First-principles data

Within r2SCAN meta-GGA, Ba9Mg4H (#87) is found to have an electrons per atom (filled shells, Ba 5p) of 6.0, a band centre from the Fermi level (filled shells, Ba 5p) of -14.60 eV, an electrons per atom (filled shells, H 1s) of 1.7 and a band centre from the Fermi level (filled shells, H 1s) of -4.20 eV.